Relaxed structures from a DFT study of the N vacancy at the threading edge (a-type) dislocation in GaN (P63mc)

They can include metastable forms and reference structures, such as a clean host or a free molecule. Learned potentials proposed many of the starting structures, and made any amorphous part.

The defect in the dipole's cell (Ga340N339, charge +1), relaxed in r2SCAN:
679
Lattice="27.1075 0 -0.0001 1.6682 27.6389 -0.0003 0 0 10.3674" pbc="T T T"
Ga 19.481 0.194 0
Ga 22.839 0.232 -0.001
Ga 16.12 0.285 0
Ga 26.237 0.379 -0.001
Ga 12.718 0.481 0
Ga 2.539 0.555 -0.001
Ga 5.942 0.697 -0.001
Ga 9.315 0.669 0
Ga 12.187 14.498 -0.001
Ga 6.079 14.642 0.003
Ga 9.148 14.641 0.004
Ga 1.46 17.225 0
Ga 13.754 17.234 0.001
Ga 4.51 17.371 0.01
Ga 7.612 17.419 0.013
Ga 10.712 17.374 0.012
Ga 18.452 19.75 0
Ga 26.874 19.94 -0.001
Ga 15.438 19.964 0.001
Ga 2.878 20.091 0.006
Ga 12.338 20.108 0.007
Ga 6.043 20.166 0.005
Ga 9.184 20.176 0.008
Ga 21.128 22.329 0.043
Ga 24.715 22.529 0.002
Ga 17.569 22.564 0.004
Ga 28.108 22.721 -0.001
Ga 4.322 22.85 0.004
Ga 14.196 22.765 0.001
Ga 7.614 22.919 0.008
Ga 10.898 22.878 0.005
Ga 19.437 25.135 0.005
Ga 22.845 25.11 0.005
Ga 16.012 25.344 0.002
Ga 26.276 25.282 0.002
Ga 2.574 25.457 0
Ga 12.624 25.532 0.001
Ga 5.944 25.593 0.001
Ga 9.282 25.623 0.001
Ga 21.164 19.181 0.122
N 18.024 8.425 1.944
N 21.158 8.38 1.943
N 24.297 8.43 1.943
N 14.929 8.562 1.944
N 27.403 8.573 1.942
N 3.318 8.8 1.934
N 11.912 8.779 1.937
N 6.134 9.198 1.885
N 9.095 9.177 1.889
N 19.625 11.174 1.935
N 22.693 11.173 1.934
N 16.585 11.306 1.937
N 25.74 11.305 1.936
N 1.626 11.537 1.936
N 13.596 11.53 1.938
N 4.561 11.834 1.922
N 10.665 11.821 1.924
N 7.617 11.947 1.919
N 21.158 13.918 1.923
N 18.142 14.032 1.928
N 24.178 14.021 1.927
N 15.174 14.288 1.937
N 27.15 14.282 1.936
N 3.021 14.527 1.935
N 12.199 14.525 1.937
N 6.073 14.667 1.937
N 9.155 14.666 1.937
N 19.674 16.715 1.911
N 22.645 16.698 1.909
N 16.75 17.039 1.935
N 25.568 17.021 1.933
N 1.457 17.246 1.939
N 13.758 17.256 1.941
N 4.514 17.386 1.947
N 7.613 17.448 1.939
N 10.709 17.391 1.948
N 21.166 19.48 1.914
N 18.418 19.778 1.93
N 23.899 19.754 1.927
N 15.418 19.976 1.941
N 26.895 19.95 1.938
N 2.889 20.087 1.947
N 12.327 20.107 1.949
N 6.045 20.16 1.94
N 9.18 20.168 1.942
N 19.481 0.169 1.966
N 22.837 0.202 1.965
N 16.123 0.256 1.967
N 26.236 0.342 1.962
N 12.721 0.448 1.967
N 2.538 0.518 1.964
N 9.315 0.644 1.97
N 5.942 0.67 1.97
N 17.839 2.916 1.96
N 21.154 2.888 1.959
N 24.485 2.946 1.959
N 14.497 3.032 1.963
N 0.751 3.084 1.96
N 11.096 3.234 1.968
N 4.169 3.273 1.966
N 7.635 3.446 1.98
N 19.528 5.623 1.954
N 22.788 5.63 1.953
N 16.263 5.696 1.956
N 26.069 5.716 1.955
N 12.961 5.849 1.961
N 2.288 5.878 1.959
N 9.558 6.123 1.973
N 5.704 6.152 1.971
N 21.132 22.315 2.001
N 17.562 22.539 1.968
N 24.724 22.502 1.966
N 14.184 22.745 1.96
N 28.121 22.696 1.957
N 4.334 22.828 1.958
N 7.614 22.893 1.961
N 10.885 22.86 1.96
N 19.439 25.109 1.976
N 22.845 25.083 1.975
N 26.279 25.246 1.965
N 16.012 25.312 1.967
N 2.577 25.422 1.961
N 12.622 25.505 1.965
N 5.944 25.563 1.963
N 9.28 25.596 1.965
Ga 19.49 2.021 2.59
Ga 16.148 2.107 2.591
Ga 22.827 2.051 2.59
Ga 26.198 2.182 2.59
Ga 12.761 2.296 2.593
Ga 2.495 2.36 2.593
Ga 5.927 2.534 2.596
Ga 9.335 2.508 2.597
Ga 21.158 4.731 2.588
Ga 17.879 4.76 2.589
Ga 24.446 4.787 2.588
Ga 0.661 4.919 2.588
Ga 14.578 4.875 2.589
Ga 4.055 5.112 2.593
Ga 11.204 5.076 2.595
Ga 7.644 5.313 2.633
Ga 16.43 7.535 2.59
Ga 19.577 7.463 2.589
Ga 22.742 7.469 2.589
Ga 25.898 7.552 2.589
Ga 1.9 7.699 2.59
Ga 13.331 7.676 2.592
Ga 4.91 7.912 2.59
Ga 10.319 7.889 2.592
Ga 21.159 10.211 2.588
Ga 18.068 10.259 2.589
Ga 24.253 10.263 2.588
Ga 15.021 10.402 2.59
Ga 27.308 10.411 2.588
Ga 3.195 10.638 2.586
Ga 12.031 10.621 2.587
Ga 6.113 10.983 2.586
Ga 9.114 10.968 2.587
Ga 19.623 12.994 2.585
Ga 22.693 12.992 2.584
Ga 16.59 13.137 2.587
Ga 25.733 13.134 2.585
Ga 1.604 13.377 2.586
Ga 13.616 13.373 2.587
Ga 4.577 13.64 2.591
Ga 10.647 13.63 2.592
Ga 7.614 13.74 2.594
Ga 21.155 15.72 2.578
Ga 18.128 15.85 2.581
Ga 24.191 15.836 2.58
Ga 15.189 16.132 2.587
Ga 27.133 16.123 2.585
Ga 3.015 16.348 2.593
Ga 12.204 16.348 2.594
Ga 6.068 16.477 2.597
Ga 9.157 16.477 2.597
Ga 19.711 18.522 2.565
Ga 22.608 18.5 2.563
Ga 16.852 18.885 2.587
Ga 25.462 18.862 2.585
Ga 1.371 19.078 2.59
Ga 13.841 19.091 2.592
Ga 4.472 19.211 2.593
Ga 10.75 19.217 2.595
Ga 7.613 19.264 2.614
Ga 19.216 21.494 2.577
Ga 23.066 21.459 2.576
Ga 15.805 21.782 2.582
Ga 26.49 21.75 2.58
Ga 2.705 21.913 2.589
Ga 12.506 21.937 2.591
Ga 5.987 22.005 2.59
Ga 9.241 22.014 2.591
Ga 21.138 24.183 2.591
Ga 24.603 24.333 2.588
Ga 17.678 24.374 2.589
Ga 28.021 24.526 2.589
Ga 14.275 24.582 2.59
Ga 4.287 24.67 2.59
Ga 7.617 24.74 2.593
Ga 10.932 24.706 2.591
Ga 22.83 26.946 2.591
Ga 19.457 26.973 2.591
Ga 26.233 27.087 2.59
Ga 16.054 27.159 2.591
Ga 2.535 27.261 2.591
Ga 5.933 27.412 2.591
Ga 9.291 27.45 2.592
Ga 12.652 27.356 2.592
Ga 7.608 8.455 2.714
N 21.159 4.746 4.546
N 17.881 4.774 4.547
N 24.444 4.805 4.545
N 0.656 4.942 4.547
N 14.583 4.892 4.55
N 16.437 7.531 4.536
N 19.579 7.464 4.536
N 22.741 7.472 4.536
N 25.891 7.551 4.534
N 1.881 7.69 4.529
N 13.349 7.663 4.532
N 4.874 7.886 4.519
N 10.352 7.862 4.522
N 7.606 8.164 4.507
N 18.062 10.248 4.53
N 21.159 10.204 4.529
N 24.259 10.253 4.529
N 15.012 10.384 4.531
N 27.317 10.394 4.529
N 3.205 10.621 4.526
N 12.02 10.602 4.528
N 6.127 10.945 4.503
N 9.098 10.928 4.506
N 19.614 12.979 4.521
N 22.701 12.978 4.521
N 16.57 13.116 4.525
N 25.752 13.114 4.523
N 1.624 13.358 4.528
N 13.596 13.352 4.53
N 4.595 13.622 4.523
N 10.628 13.611 4.525
N 7.614 13.724 4.522
N 21.154 15.696 4.506
N 18.105 15.821 4.513
N 24.212 15.809 4.511
N 15.174 16.11 4.53
N 27.148 16.103 4.528
N 3.034 16.336 4.533
N 12.185 16.334 4.535
N 6.082 16.471 4.536
N 9.143 16.47 4.537
N 22.639 18.444 4.476
N 19.676 18.464 4.479
N 25.456 18.841 4.525
N 16.857 18.862 4.529
N 1.373 19.066 4.537
N 13.839 19.077 4.539
N 4.481 19.211 4.542
N 10.741 19.216 4.544
N 19.49 2.042 4.554
N 16.146 2.131 4.555
N 22.829 2.075 4.553
N 26.2 2.213 4.552
N 12.757 2.325 4.558
N 2.497 2.392 4.556
N 9.331 2.529 4.567
N 5.928 2.555 4.567
N 4.051 5.137 4.557
N 11.207 5.1 4.559
N 7.64 5.325 4.592
N 7.614 19.259 4.557
N 19.211 21.518 4.565
N 23.071 21.489 4.563
N 15.807 21.791 4.555
N 26.488 21.762 4.552
N 2.707 21.922 4.551
N 12.505 21.942 4.553
N 5.987 22.002 4.551
N 9.242 22.009 4.552
N 21.137 24.194 4.573
N 17.674 24.405 4.56
N 24.605 24.367 4.558
N 14.271 24.605 4.556
N 28.024 24.554 4.553
N 4.291 24.689 4.553
N 7.619 24.749 4.554
N 10.93 24.719 4.555
N 19.455 26.994 4.562
N 22.831 26.968 4.561
N 26.237 27.12 4.555
N 16.048 27.189 4.558
N 2.54 27.293 4.554
N 5.936 27.435 4.557
N 12.646 27.381 4.559
N 9.29 27.468 4.559
Ga 19.481 0.195 5.183
Ga 22.839 0.233 5.183
Ga 16.12 0.286 5.183
Ga 26.236 0.381 5.183
Ga 12.719 0.482 5.183
Ga 2.538 0.556 5.183
Ga 5.942 0.697 5.183
Ga 9.316 0.67 5.183
Ga 17.84 2.937 5.18
Ga 21.155 2.909 5.18
Ga 24.485 2.973 5.179
Ga 0.749 3.116 5.179
Ga 14.498 3.059 5.18
Ga 4.169 3.308 5.179
Ga 11.095 3.266 5.18
Ga 7.634 3.458 5.182
Ga 19.53 5.633 5.177
Ga 22.786 5.641 5.177
Ga 16.269 5.704 5.176
Ga 26.063 5.728 5.175
Ga 2.279 5.89 5.17
Ga 12.969 5.857 5.172
Ga 9.558 6.144 5.169
Ga 5.705 6.179 5.168
Ga 18.026 8.417 5.179
Ga 21.158 8.375 5.178
Ga 24.296 8.423 5.178
Ga 14.934 8.546 5.18
Ga 27.398 8.559 5.179
Ga 3.308 8.776 5.178
Ga 11.921 8.753 5.18
Ga 6.163 9.139 5.156
Ga 9.062 9.117 5.159
Ga 19.621 11.159 5.179
Ga 22.697 11.158 5.179
Ga 16.576 11.285 5.18
Ga 25.748 11.285 5.179
Ga 1.634 11.513 5.177
Ga 13.587 11.504 5.178
Ga 4.578 11.801 5.175
Ga 10.647 11.787 5.176
Ga 7.617 11.915 5.174
Ga 21.158 13.896 5.177
Ga 18.128 14.006 5.178
Ga 24.191 13.996 5.178
Ga 15.161 14.262 5.178
Ga 27.162 14.258 5.177
Ga 3.033 14.501 5.181
Ga 12.187 14.497 5.182
Ga 6.076 14.641 5.183
Ga 9.151 14.64 5.183
Ga 19.659 16.669 5.176
Ga 22.658 16.654 5.174
Ga 16.744 17.016 5.178
Ga 25.574 17 5.176
Ga 1.458 17.227 5.183
Ga 13.756 17.235 5.184
Ga 4.513 17.373 5.185
Ga 7.613 17.424 5.188
Ga 10.709 17.377 5.186
Ga 23.86 19.728 5.181
Ga 18.454 19.751 5.184
Ga 26.869 19.941 5.183
Ga 15.443 19.964 5.185
Ga 2.869 20.089 5.185
Ga 12.346 20.106 5.186
Ga 6.026 20.172 5.186
Ga 9.198 20.179 5.187
Ga 21.128 22.329 5.226
Ga 24.714 22.53 5.186
Ga 17.57 22.565 5.187
Ga 28.107 22.723 5.183
Ga 14.197 22.766 5.184
Ga 4.322 22.855 5.183
Ga 7.614 22.914 5.183
Ga 10.897 22.883 5.184
Ga 19.437 25.135 5.189
Ga 22.845 25.11 5.189
Ga 16.013 25.345 5.186
Ga 26.276 25.282 5.185
Ga 2.572 25.459 5.184
Ga 12.626 25.534 5.184
Ga 5.943 25.593 5.183
Ga 9.283 25.623 5.184
Ga 21.164 19.181 5.306
N 22.837 0.202 7.149
N 26.236 0.343 7.146
N 2.538 0.518 7.147
N 17.839 2.916 7.144
N 21.154 2.888 7.143
N 24.485 2.946 7.143
N 14.497 3.032 7.146
N 0.751 3.084 7.144
N 4.169 3.272 7.15
N 19.528 5.624 7.137
N 22.788 5.63 7.137
N 16.263 5.696 7.14
N 26.069 5.716 7.138
N 12.961 5.849 7.145
N 2.288 5.878 7.143
N 18.024 8.425 7.128
N 21.158 8.38 7.127
N 24.297 8.43 7.127
N 14.929 8.562 7.128
N 27.403 8.573 7.126
N 3.318 8.8 7.118
N 11.912 8.779 7.121
N 6.134 9.198 7.069
N 9.095 9.177 7.073
N 19.625 11.174 7.119
N 22.693 11.173 7.118
N 16.585 11.306 7.121
N 25.74 11.305 7.12
N 1.626 11.537 7.12
N 13.596 11.53 7.122
N 4.561 11.833 7.106
N 10.665 11.821 7.108
N 7.617 11.946 7.103
N 21.158 13.918 7.107
N 18.143 14.032 7.112
N 24.178 14.021 7.11
N 15.174 14.288 7.121
N 27.149 14.282 7.119
N 3.021 14.526 7.119
N 12.199 14.524 7.121
N 6.073 14.666 7.121
N 9.156 14.665 7.121
N 19.674 16.715 7.095
N 22.644 16.698 7.092
N 16.751 17.039 7.119
N 25.568 17.021 7.116
N 1.456 17.246 7.123
N 13.758 17.257 7.125
N 4.514 17.387 7.127
N 10.708 17.392 7.128
N 21.166 19.48 7.099
N 18.418 19.778 7.114
N 23.899 19.754 7.11
N 15.419 19.976 7.126
N 26.894 19.95 7.122
N 2.887 20.087 7.131
N 12.328 20.108 7.133
N 24.724 22.502 7.15
N 14.185 22.745 7.145
N 28.12 22.696 7.142
N 4.333 22.83 7.142
N 7.613 22.893 7.141
N 10.885 22.861 7.144
N 26.278 25.246 7.149
N 2.576 25.423 7.145
N 12.622 25.505 7.149
N 5.944 25.563 7.147
N 9.281 25.596 7.148
N 19.481 0.169 7.15
N 16.123 0.256 7.151
N 12.721 0.448 7.151
N 9.315 0.644 7.154
N 5.942 0.67 7.154
N 11.096 3.234 7.151
N 7.635 3.446 7.164
N 9.558 6.123 7.157
N 5.704 6.152 7.155
N 7.613 17.441 7.151
N 6.035 20.165 7.155
N 9.188 20.173 7.156
N 21.132 22.315 7.185
N 17.562 22.539 7.152
N 19.439 25.109 7.16
N 22.845 25.083 7.159
N 16.012 25.312 7.151
Ga 19.71 18.522 7.749
Ga 22.608 18.5 7.747
Ga 7.613 19.264 7.737
Ga 19.49 2.021 7.774
Ga 16.148 2.107 7.774
Ga 22.827 2.051 7.773
Ga 26.198 2.182 7.774
Ga 12.761 2.296 7.777
Ga 2.495 2.36 7.776
Ga 5.927 2.534 7.78
Ga 9.335 2.508 7.78
Ga 21.158 4.731 7.772
Ga 17.879 4.76 7.772
Ga 24.446 4.787 7.772
Ga 0.661 4.919 7.772
Ga 14.578 4.875 7.773
Ga 4.055 5.112 7.777
Ga 11.204 5.076 7.778
Ga 7.644 5.313 7.817
Ga 16.43 7.535 7.774
Ga 19.577 7.463 7.773
Ga 22.742 7.469 7.772
Ga 25.898 7.552 7.773
Ga 1.9 7.699 7.774
Ga 13.331 7.675 7.776
Ga 4.91 7.912 7.774
Ga 10.319 7.889 7.776
Ga 21.159 10.211 7.771
Ga 18.068 10.259 7.773
Ga 24.253 10.263 7.772
Ga 15.021 10.402 7.773
Ga 27.308 10.41 7.772
Ga 3.195 10.638 7.769
Ga 12.031 10.621 7.771
Ga 6.113 10.983 7.769
Ga 9.114 10.968 7.771
Ga 19.623 12.994 7.768
Ga 22.693 12.992 7.768
Ga 16.59 13.137 7.77
Ga 25.733 13.134 7.769
Ga 1.604 13.377 7.769
Ga 13.616 13.373 7.77
Ga 4.577 13.639 7.773
Ga 10.647 13.63 7.774
Ga 7.614 13.739 7.774
Ga 21.155 15.72 7.762
Ga 18.128 15.85 7.764
Ga 24.191 15.836 7.763
Ga 15.189 16.131 7.77
Ga 27.133 16.123 7.768
Ga 3.016 16.349 7.773
Ga 12.203 16.349 7.774
Ga 6.064 16.474 7.777
Ga 9.161 16.474 7.777
Ga 16.853 18.884 7.771
Ga 25.462 18.862 7.769
Ga 1.37 19.079 7.772
Ga 13.841 19.091 7.774
Ga 4.466 19.208 7.775
Ga 10.755 19.214 7.776
Ga 19.216 21.494 7.761
Ga 23.066 21.46 7.76
Ga 15.805 21.783 7.765
Ga 26.49 21.751 7.763
Ga 2.706 21.913 7.769
Ga 12.505 21.937 7.771
Ga 5.986 22.011 7.772
Ga 9.241 22.02 7.773
Ga 21.138 24.183 7.774
Ga 24.603 24.333 7.772
Ga 17.678 24.374 7.773
Ga 28.021 24.526 7.772
Ga 14.275 24.582 7.773
Ga 4.287 24.67 7.772
Ga 7.617 24.739 7.773
Ga 10.932 24.706 7.773
Ga 22.83 26.946 7.774
Ga 19.457 26.973 7.775
Ga 26.233 27.087 7.774
Ga 16.054 27.159 7.775
Ga 2.536 27.262 7.774
Ga 5.933 27.412 7.775
Ga 9.291 27.45 7.775
Ga 12.652 27.356 7.775
Ga 7.608 8.455 7.898
N 19.49 2.042 9.738
N 16.146 2.131 9.739
N 22.83 2.075 9.736
N 26.201 2.212 9.735
N 12.756 2.324 9.742
N 2.497 2.391 9.74
N 21.159 4.745 9.73
N 17.881 4.774 9.731
N 24.445 4.805 9.729
N 0.656 4.942 9.731
N 14.582 4.892 9.734
N 4.051 5.137 9.741
N 11.206 5.1 9.743
N 16.437 7.531 9.719
N 19.579 7.464 9.72
N 22.741 7.472 9.719
N 25.891 7.551 9.717
N 1.881 7.69 9.713
N 13.348 7.664 9.716
N 4.874 7.887 9.703
N 10.352 7.863 9.706
N 7.606 8.165 9.691
N 18.062 10.248 9.714
N 21.159 10.204 9.713
N 24.259 10.253 9.713
N 15.011 10.384 9.714
N 27.317 10.395 9.712
N 3.206 10.623 9.71
N 12.018 10.604 9.712
N 6.128 10.947 9.687
N 9.098 10.93 9.69
N 19.614 12.979 9.705
N 22.701 12.978 9.705
N 16.57 13.116 9.709
N 25.753 13.114 9.707
N 1.625 13.359 9.712
N 13.594 13.353 9.714
N 4.598 13.628 9.707
N 10.625 13.617 9.709
N 7.614 13.73 9.704
N 21.154 15.697 9.69
N 18.104 15.822 9.697
N 24.213 15.809 9.695
N 15.172 16.11 9.713
N 27.15 16.103 9.711
N 3.037 16.337 9.715
N 12.181 16.335 9.717
N 6.085 16.488 9.717
N 9.139 16.488 9.718
N 22.64 18.444 9.66
N 19.675 18.465 9.663
N 25.461 18.841 9.709
N 16.853 18.862 9.713
N 1.385 19.066 9.721
N 13.826 19.077 9.723
N 4.507 19.206 9.725
N 10.715 19.21 9.727
N 19.209 21.518 9.749
N 23.072 21.489 9.747
N 15.804 21.79 9.738
N 26.491 21.761 9.736
N 2.712 21.919 9.734
N 12.5 21.939 9.735
N 6.003 21.988 9.734
N 9.226 21.997 9.734
N 17.673 24.404 9.744
N 24.605 24.366 9.742
N 14.269 24.603 9.74
N 28.026 24.552 9.737
N 4.296 24.681 9.737
N 7.619 24.747 9.737
N 10.925 24.712 9.738
N 19.455 26.994 9.745
N 22.831 26.968 9.745
N 26.237 27.119 9.739
N 16.047 27.188 9.742
N 2.542 27.29 9.738
N 5.937 27.434 9.741
N 12.645 27.378 9.743
N 9.29 27.467 9.742
N 9.331 2.529 9.751
N 5.928 2.555 9.75
N 7.639 5.325 9.775
N 21.137 24.193 9.757
Ga 6.163 9.141 10.34
Ga 9.062 9.118 10.342
Ga 17.84 2.937 10.364
Ga 21.155 2.909 10.364
Ga 24.485 2.973 10.363
Ga 0.75 3.116 10.363
Ga 14.498 3.058 10.364
Ga 4.169 3.308 10.363
Ga 11.095 3.266 10.364
Ga 7.634 3.458 10.365
Ga 19.53 5.633 10.361
Ga 22.786 5.641 10.36
Ga 16.269 5.704 10.36
Ga 26.063 5.728 10.358
Ga 2.279 5.89 10.354
Ga 12.969 5.857 10.356
Ga 9.558 6.145 10.353
Ga 5.705 6.18 10.351
Ga 18.026 8.417 10.363
Ga 21.159 8.375 10.362
Ga 24.296 8.423 10.362
Ga 14.934 8.546 10.364
Ga 27.398 8.559 10.362
Ga 3.308 8.777 10.361
Ga 11.921 8.754 10.364
Ga 19.621 11.159 10.363
Ga 22.697 11.158 10.362
Ga 16.576 11.285 10.364
Ga 25.748 11.285 10.362
Ga 1.634 11.513 10.361
Ga 13.587 11.504 10.362
Ga 4.579 11.803 10.359
Ga 10.646 11.789 10.36
Ga 7.617 11.917 10.358
Ga 21.157 13.896 10.361
Ga 18.128 14.006 10.362
Ga 24.192 13.996 10.361
Ga 15.16 14.261 10.362
Ga 27.163 14.258 10.36
Ga 3.033 14.502 10.366
Ga 19.658 16.669 10.359
Ga 22.659 16.654 10.358
Ga 16.743 17.016 10.362
Ga 25.575 17 10.36
Ga 23.862 19.728 10.365
